When AlH(CH$_{3}$)$_{2}$(ads) → Al(CH$_{3}$)$_{2}$(ads) + H(ads) on acac-precovered (2.4 nm⁻²) Al/Ni-terminated NiAl(110) (1.64 nm² cell, acac: acetylacetonate) is calculated with rev-vdW-DF2, the TS Al···H distance (bond cleavage) is 2.17 Å, the rigid-slab imaginary frequency at the first-order saddle point, given as a positive number is 300 1/cm, the net Bader charge of the adsorbate at the transition state is 0.17 e and the ZPE correction to the forward barrier is -0.04 eV.